Compound & Functional & Remark & Result \\
\hline
pseudomorphic Rh on bare TiC(100) & GGA-PBEsol & the same calculation in r2SCAN+rVV10 missed its lab check on wetting & formation energy per atom of monolayer 1 relative to the unstrained bulk metal (negative = wetting) 0.51 eV; energy change per atom on transferring metal from its unstrained bulk to monolayer 2 0.42 eV; energy change per atom on transferring metal from its unstrained bulk to monolayer 3 0.08 eV; γ(1 ML/substrate) − γ(bare substrate), with μ_metal = E_bulk 0.87 J/m²; cohesive energy per atom of the first monolayer on the substrate, including film–substrate bonding, vs. free atoms (positive = bound) 6.17 eV \\
coherently strained Os on Nb(100) & r2SCAN+rVV10 & this method missed its lab check on wetting & formation energy per atom of monolayer 1 relative to the unstrained bulk metal (negative = wetting) -0.02 eV; energy change per atom on transferring metal from its unstrained bulk to monolayer 2 1.08 eV; energy change per atom on transferring metal from its unstrained bulk to monolayer 3 0.99 eV; γ(1 ML/substrate) − γ(bare substrate), with μ_metal = E_bulk -0.02 J/m²; cohesive energy per atom of the first monolayer on the substrate, including film–substrate bonding, vs. free atoms (positive = bound) 8.58 eV; subsurface burial energy of the first monolayer, per atom (negative if burial is favored) -0.22 eV \\
coherently strained Nb on W(110) & GGA-PBEsol & the same calculation in r2SCAN+rVV10 missed its lab check on wetting & formation energy per atom of monolayer 1 relative to the unstrained bulk metal (negative = wetting) -0.58 eV; energy change per atom on transferring metal from its unstrained bulk to monolayer 2 -0.08 eV; energy change per atom on transferring metal from its unstrained bulk to monolayer 3 0.03 eV; γ(1 ML/substrate) − γ(bare substrate), with μ_metal = E_bulk -1.31 J/m²; subsurface burial energy of the first monolayer, per atom (negative if burial is favored) 0.37 eV \\
coherently strained Rh on Ru(0001) & r2SCAN+rVV10 & this method missed its lab check on wetting & formation energy per atom of monolayer 1 relative to the unstrained bulk metal (negative = wetting) -0.30 eV; energy change per atom on transferring metal from its unstrained bulk to monolayer 2 0.06 eV; energy change per atom on transferring metal from its unstrained bulk to monolayer 3 0.03 eV; γ(1 ML/substrate) − γ(bare substrate), with μ_metal = E_bulk -0.75 J/m²; cohesive energy per atom of the first monolayer on the substrate, including film–substrate bonding, vs. free atoms (positive = bound) 6.08 eV; subsurface burial energy of the first monolayer, per atom (negative if burial is favored) 0.45 eV \\
coherently strained Mo on Os(0001) & rev-vdW-DF2 & the same calculation in r2SCAN+rVV10 missed its lab check on wetting & formation energy per atom of monolayer 1 relative to the unstrained bulk metal (negative = wetting) 0.01 eV; energy change per atom on transferring metal from its unstrained bulk to monolayer 2 0.32 eV; energy change per atom on transferring metal from its unstrained bulk to monolayer 3 0.36 eV; γ(1 ML/substrate) − γ(bare substrate), with μ_metal = E_bulk 0.01 J/m²; cohesive energy per atom of the first monolayer on the substrate, including film–substrate bonding, vs. free atoms (positive = bound) 6.75 eV; subsurface burial energy of the first monolayer, per atom (negative if burial is favored) -0.13 eV \\
coherently strained Nb on Rh(110) & GGA-PBEsol & the same calculation in r2SCAN+rVV10 missed its lab check on wetting & formation energy per atom of monolayer 1 relative to the unstrained bulk metal (negative = wetting) -0.64 eV; energy change per atom on transferring metal from its unstrained bulk to monolayer 2 0.24 eV; energy change per atom on transferring metal from its unstrained bulk to monolayer 3 0.22 eV; γ(1 ML/substrate) − γ(bare substrate), with μ_metal = E_bulk -1.01 J/m²; subsurface burial energy of the first monolayer, per atom (negative if burial is favored) -0.70 eV \\
pseudomorphic Fe on bare MgO(100) & rev-vdW-DF2 & the same calculation in r2SCAN+rVV10 missed its lab check on wetting & formation energy per atom of monolayer 1 relative to the unstrained bulk metal (negative = wetting) 2.34 eV; energy change per atom on transferring metal from its unstrained bulk to monolayer 2 -0.37 eV; energy change per atom on transferring metal from its unstrained bulk to monolayer 3 0.21 eV; γ(1 ML/substrate) − γ(bare substrate), with μ_metal = E_bulk 4.26 J/m²; cohesive energy per atom of the first monolayer on the substrate, including film–substrate bonding, vs. free atoms (positive = bound) 2.69 eV \\
pseudomorphic Pt on Pd(111) & rev-vdW-DF2 & the same calculation in r2SCAN+rVV10 missed its lab check on wetting & formation energy per atom of monolayer 1 relative to the unstrained bulk metal (negative = wetting) -0.02 eV; energy change per atom on transferring metal from its unstrained bulk to monolayer 2 0.04 eV; energy change per atom on transferring metal from its unstrained bulk to monolayer 3 -0.01 eV; γ(1 ML/substrate) − γ(bare substrate), with μ_metal = E_bulk -0.04 J/m²; subsurface burial energy of the first monolayer, per atom (negative if burial is favored) -0.02 eV \\
coherent epitaxial Zr layer on clean MgO(100) & r2SCAN+rVV10 & this method missed its lab check on wetting & formation energy per atom of monolayer 1 relative to the unstrained bulk metal (negative = wetting) 1.19 eV; energy change per atom on transferring metal from its unstrained bulk to monolayer 2 -0.18 eV; energy change per atom on transferring metal from its unstrained bulk to monolayer 3 0.16 eV; γ(1 ML/substrate) − γ(bare substrate), with μ_metal = E_bulk 2.17 J/m²; cohesive energy per atom of the first monolayer on the substrate, including film–substrate bonding, vs. free atoms (positive = bound) 4.76 eV \\
coherent epitaxial Ti layer on clean TiC(100) & GGA-PBEsol & the same calculation in r2SCAN+rVV10 missed its lab check on wetting & formation energy per atom of monolayer 1 relative to the unstrained bulk metal (negative = wetting) 0.14 eV; energy change per atom on transferring metal from its unstrained bulk to monolayer 2 -0.34 eV; energy change per atom on transferring metal from its unstrained bulk to monolayer 3 0.16 eV; γ(1 ML/substrate) − γ(bare substrate), with μ_metal = E_bulk 0.24 J/m²; cohesive energy per atom of the first monolayer on the substrate, including film–substrate bonding, vs. free atoms (positive = bound) 5.68 eV \\
coherently strained Nb on Au(100) & r2SCAN+rVV10 & this method missed its lab check on wetting & formation energy per atom of monolayer 1 relative to the unstrained bulk metal (negative = wetting) 0.81 eV; energy change per atom on transferring metal from its unstrained bulk to monolayer 2 -0.31 eV; energy change per atom on transferring metal from its unstrained bulk to monolayer 3 0.29 eV; γ(1 ML/substrate) − γ(bare substrate), with μ_metal = E_bulk 1.55 J/m²; cohesive energy per atom of the first monolayer on the substrate, including film–substrate bonding, vs. free atoms (positive = bound) 5.95 eV; subsurface burial energy of the first monolayer, per atom (negative if burial is favored) -1.22 eV \\
pseudomorphic Co on monolayer h-BN & r2SCAN+rVV10 & this method missed its lab check on wetting; the reference is hcp Co, though this method puts fcc lower & formation energy per atom of monolayer 1 relative to the unstrained bulk metal (negative = wetting) 1.59 eV; energy change per atom on transferring metal from its unstrained bulk to monolayer 2 -0.21 eV; energy change per atom on transferring metal from its unstrained bulk to monolayer 3 0.07 eV; γ(1 ML/substrate) − γ(bare substrate), with μ_metal = E_bulk 4.72 J/m² \\
coherently strained Pd on W(110) & GGA-PBEsol & the same calculation in r2SCAN+rVV10 missed its lab check on wetting & formation energy per atom of monolayer 1 relative to the unstrained bulk metal (negative = wetting) -0.91 eV; energy change per atom on transferring metal from its unstrained bulk to monolayer 2 0.03 eV; energy change per atom on transferring metal from its unstrained bulk to monolayer 3 0.16 eV; γ(1 ML/substrate) − γ(bare substrate), with μ_metal = E_bulk -2.08 J/m²; cohesive energy per atom of the first monolayer on the substrate, including film–substrate bonding, vs. free atoms (positive = bound) 5.36 eV; subsurface burial energy of the first monolayer, per atom (negative if burial is favored) 1.24 eV \\
coherently strained Mo on Pd(110) & r2SCAN+rVV10 & this method missed its lab check on wetting; the program warned about an electronic state; the slab's magnetism may be an artefact & formation energy per atom of monolayer 1 relative to the unstrained bulk metal (negative = wetting) 0.92 eV; energy change per atom on transferring metal from its unstrained bulk to monolayer 2 0.06 eV; γ(1 ML/substrate) − γ(bare substrate), with μ_metal = E_bulk 1.38 J/m²; cohesive energy per atom of the first monolayer on the substrate, including film–substrate bonding, vs. free atoms (positive = bound) 5.07 eV; subsurface burial energy of the first monolayer, per atom (negative if burial is favored) -0.92 eV \\
pseudomorphic Fe on Pd(111) & rev-vdW-DF2 & the same calculation in r2SCAN+rVV10 missed its lab check on wetting & formation energy per atom of monolayer 1 relative to the unstrained bulk metal (negative = wetting) 0.39 eV; γ(1 ML/substrate) − γ(bare substrate), with μ_metal = E_bulk 0.94 J/m²; cohesive energy per atom of the first monolayer on the substrate, including film–substrate bonding, vs. free atoms (positive = bound) 4.64 eV; subsurface burial energy of the first monolayer, per atom (negative if burial is favored) -0.71 eV \\
coherent epitaxial Ta layer on clean TiN(100) & r2SCAN+rVV10 & this method missed its lab check on wetting & formation energy per atom of monolayer 1 relative to the unstrained bulk metal (negative = wetting) 0.95 eV; energy change per atom on transferring metal from its unstrained bulk to monolayer 2 0.13 eV; energy change per atom on transferring metal from its unstrained bulk to monolayer 3 0.18 eV; γ(1 ML/substrate) − γ(bare substrate), with μ_metal = E_bulk 1.71 J/m²; cohesive energy per atom of the first monolayer on the substrate, including film–substrate bonding, vs. free atoms (positive = bound) 7.36 eV \\
pseudomorphic Ir on Pt(100) & rev-vdW-DF2 & the same calculation in r2SCAN+rVV10 missed its lab check on wetting & formation energy per atom of monolayer 1 relative to the unstrained bulk metal (negative = wetting) 0.70 eV; energy change per atom on transferring metal from its unstrained bulk to monolayer 2 -0.14 eV; energy change per atom on transferring metal from its unstrained bulk to monolayer 3 0.04 eV; γ(1 ML/substrate) − γ(bare substrate), with μ_metal = E_bulk 1.44 J/m²; cohesive energy per atom of the first monolayer on the substrate, including film–substrate bonding, vs. free atoms (positive = bound) 7.01 eV; subsurface burial energy of the first monolayer, per atom (negative if burial is favored) -0.58 eV \\
coherently strained Re on Au(110) & r2SCAN+rVV10 & this method missed its lab check on wetting; includes a change of the substrate itself; a form with a torn or sheared substrate is lower & formation energy per atom of monolayer 1 relative to the unstrained bulk metal (negative = wetting) 3.19 eV; energy change per atom on transferring metal from its unstrained bulk to monolayer 2 -0.35 eV; γ(1 ML/substrate) − γ(bare substrate), with μ_metal = E_bulk 4.30 J/m²; cohesive energy per atom of the first monolayer on the substrate, including film–substrate bonding, vs. free atoms (positive = bound) 4.77 eV; subsurface burial energy of the first monolayer, per atom (negative if burial is favored) -0.88 eV \\
pseudomorphic Cu on graphene & GGA-PBEsol & the same calculation in r2SCAN+rVV10 missed its lab check on wetting & formation energy per atom of monolayer 1 relative to the unstrained bulk metal (negative = wetting) 0.91 eV; energy change per atom on transferring metal from its unstrained bulk to monolayer 2 0.17 eV; energy change per atom on transferring metal from its unstrained bulk to monolayer 3 0.00 eV; γ(1 ML/substrate) − γ(bare substrate), with μ_metal = E_bulk 2.79 J/m²; cohesive energy per atom of the first monolayer on the substrate, including film–substrate bonding, vs. free atoms (positive = bound) 3.16 eV \\
coherent epitaxial Os layer on clean ZrN(100) & r2SCAN+rVV10 & this method missed its lab check on wetting & formation energy per atom of monolayer 1 relative to the unstrained bulk metal (negative = wetting) 2.56 eV; energy change per atom on transferring metal from its unstrained bulk to monolayer 2 0.29 eV; energy change per atom on transferring metal from its unstrained bulk to monolayer 3 0.60 eV; γ(1 ML/substrate) − γ(bare substrate), with μ_metal = E_bulk 3.91 J/m²; cohesive energy per atom of the first monolayer on the substrate, including film–substrate bonding, vs. free atoms (positive = bound) 6.01 eV \\
coherently strained Ti on Al(100) & RPBE & the same calculation in r2SCAN+rVV10 missed its lab check on wetting & formation energy per atom of monolayer 1 relative to the unstrained bulk metal (negative = wetting) 0.16 eV; energy change per atom on transferring metal from its unstrained bulk to monolayer 2 -0.18 eV; energy change per atom on transferring metal from its unstrained bulk to monolayer 3 0.04 eV; γ(1 ML/substrate) − γ(bare substrate), with μ_metal = E_bulk 0.30 J/m²; cohesive energy per atom of the first monolayer on the substrate, including film–substrate bonding, vs. free atoms (positive = bound) 4.66 eV; subsurface burial energy of the first monolayer, per atom (negative if burial is favored) -0.81 eV \\
coherently strained Ni on Rh(110) & r2SCAN+rVV10 & this method missed its lab check on wetting; the slab's magnetism may be an artefact & formation energy per atom of monolayer 1 relative to the unstrained bulk metal (negative = wetting) -0.12 eV; energy change per atom on transferring metal from its unstrained bulk to monolayer 2 0.26 eV; γ(1 ML/substrate) − γ(bare substrate), with μ_metal = E_bulk -0.19 J/m²; cohesive energy per atom of the first monolayer on the substrate, including film–substrate bonding, vs. free atoms (positive = bound) 4.97 eV; subsurface burial energy of the first monolayer, per atom (negative if burial is favored) 0.21 eV \\
coherent epitaxial Mg layer on clean TiC(100) & rev-vdW-DF2 & the same calculation in r2SCAN+rVV10 missed its lab check on wetting & formation energy per atom of monolayer 1 relative to the unstrained bulk metal (negative = wetting) -0.50 eV; energy change per atom on transferring metal from its unstrained bulk to monolayer 2 0.06 eV; energy change per atom on transferring metal from its unstrained bulk to monolayer 3 0.04 eV; γ(1 ML/substrate) − γ(bare substrate), with μ_metal = E_bulk -0.85 J/m²; cohesive energy per atom of the first monolayer on the substrate, including film–substrate bonding, vs. free atoms (positive = bound) 1.87 eV \\
coherently strained Ru on Hf(0001) & rev-vdW-DF2 & the same calculation in r2SCAN+rVV10 missed its lab check on wetting & formation energy per atom of monolayer 1 relative to the unstrained bulk metal (negative = wetting) 0.07 eV; energy change per atom on transferring metal from its unstrained bulk to monolayer 2 1.61 eV; energy change per atom on transferring metal from its unstrained bulk to monolayer 3 0.66 eV; γ(1 ML/substrate) − γ(bare substrate), with μ_metal = E_bulk 0.13 J/m²; cohesive energy per atom of the first monolayer on the substrate, including film–substrate bonding, vs. free atoms (positive = bound) 7.09 eV; subsurface burial energy of the first monolayer, per atom (negative if burial is favored) -0.42 eV \\
coherently strained Ir on Zr(0001) & RPBE & the same calculation in r2SCAN+rVV10 missed its lab check on wetting; the slab's magnetism may be an artefact & formation energy per atom of monolayer 1 relative to the unstrained bulk metal (negative = wetting) -0.39 eV; energy change per atom on transferring metal from its unstrained bulk to monolayer 2 1.79 eV; energy change per atom on transferring metal from its unstrained bulk to monolayer 3 0.61 eV; γ(1 ML/substrate) − γ(bare substrate), with μ_metal = E_bulk -0.69 J/m²; cohesive energy per atom of the first monolayer on the substrate, including film–substrate bonding, vs. free atoms (positive = bound) 6.92 eV; subsurface burial energy of the first monolayer, per atom (negative if burial is favored) -0.43 eV \\
pseudomorphic Pt film on the bare Ti-terminated TiN(111) surface & RPBE & the same calculation in r2SCAN+rVV10 missed its lab check on wetting; the slab's magnetism may be an artefact & formation energy per atom of monolayer 1 relative to the unstrained bulk metal (negative = wetting) -1.43 eV; energy change per atom on transferring metal from its unstrained bulk to monolayer 2 0.36 eV; energy change per atom on transferring metal from its unstrained bulk to monolayer 3 0.24 eV; γ(1 ML/substrate) − γ(bare substrate), with μ_metal = E_bulk -2.97 J/m²; cohesive energy per atom of the first monolayer on the substrate, including film–substrate bonding, vs. free atoms (positive = bound) 6.26 eV \\
coherently strained Ni on Mo(100) & r2SCAN+rVV10 & this method missed its lab check on wetting; the slab's magnetism may be an artefact & formation energy per atom of monolayer 1 relative to the unstrained bulk metal (negative = wetting) -0.32 eV; energy change per atom on transferring metal from its unstrained bulk to monolayer 2 0.05 eV; energy change per atom on transferring metal from its unstrained bulk to monolayer 3 0.32 eV; γ(1 ML/substrate) − γ(bare substrate), with μ_metal = E_bulk -0.52 J/m²; cohesive energy per atom of the first monolayer on the substrate, including film–substrate bonding, vs. free atoms (positive = bound) 5.17 eV; subsurface burial energy of the first monolayer, per atom (negative if burial is favored) 0.69 eV \\
coherent epitaxial W layer on clean TiN(100) & r2SCAN+rVV10 & this method missed its lab check on wetting & formation energy per atom of monolayer 1 relative to the unstrained bulk metal (negative = wetting) 2.20 eV; energy change per atom on transferring metal from its unstrained bulk to monolayer 2 -0.02 eV; energy change per atom on transferring metal from its unstrained bulk to monolayer 3 0.38 eV; γ(1 ML/substrate) − γ(bare substrate), with μ_metal = E_bulk 3.96 J/m²; cohesive energy per atom of the first monolayer on the substrate, including film–substrate bonding, vs. free atoms (positive = bound) 6.15 eV \\
coherent epitaxial Nb layer on clean MgO(100) & rev-vdW-DF2 & the same calculation in r2SCAN+rVV10 missed its lab check on wetting & formation energy per atom of monolayer 1 relative to the unstrained bulk metal (negative = wetting) 2.08 eV; energy change per atom on transferring metal from its unstrained bulk to monolayer 2 -0.06 eV; energy change per atom on transferring metal from its unstrained bulk to monolayer 3 0.29 eV; γ(1 ML/substrate) − γ(bare substrate), with μ_metal = E_bulk 3.79 J/m² \\
coherently strained Zn on Mo(110) & rev-vdW-DF2 & the same calculation in r2SCAN+rVV10 missed its lab check on wetting & formation energy per atom of monolayer 1 relative to the unstrained bulk metal (negative = wetting) -0.72 eV; energy change per atom on transferring metal from its unstrained bulk to monolayer 2 -0.03 eV; energy change per atom on transferring metal from its unstrained bulk to monolayer 3 0.03 eV; γ(1 ML/substrate) − γ(bare substrate), with μ_metal = E_bulk -1.66 J/m²; cohesive energy per atom of the first monolayer on the substrate, including film–substrate bonding, vs. free atoms (positive = bound) 1.83 eV; subsurface burial energy of the first monolayer, per atom (negative if burial is favored) 1.30 eV \\
pseudomorphic Co on Nb(110) & GGA-PBEsol & the same calculation in r2SCAN+rVV10 missed its lab check on wetting & formation energy per atom of monolayer 1 relative to the unstrained bulk metal (negative = wetting) 0.31 eV; energy change per atom on transferring metal from its unstrained bulk to monolayer 2 0.56 eV; energy change per atom on transferring metal from its unstrained bulk to monolayer 3 0.49 eV; γ(1 ML/substrate) − γ(bare substrate), with μ_metal = E_bulk 0.65 J/m²; cohesive energy per atom of the first monolayer on the substrate, including film–substrate bonding, vs. free atoms (positive = bound) 5.51 eV; subsurface burial energy of the first monolayer, per atom (negative if burial is favored) 0.02 eV \\
coherently strained Re on Rh(100) & r2SCAN+rVV10 & this method missed its lab check on wetting & formation energy per atom of monolayer 1 relative to the unstrained bulk metal (negative = wetting) 0.60 eV; energy change per atom on transferring metal from its unstrained bulk to monolayer 2 0.05 eV; energy change per atom on transferring metal from its unstrained bulk to monolayer 3 -0.02 eV; γ(1 ML/substrate) − γ(bare substrate), with μ_metal = E_bulk 1.33 J/m²; cohesive energy per atom of the first monolayer on the substrate, including film–substrate bonding, vs. free atoms (positive = bound) 7.36 eV; subsurface burial energy of the first monolayer, per atom (negative if burial is favored) -1.13 eV \\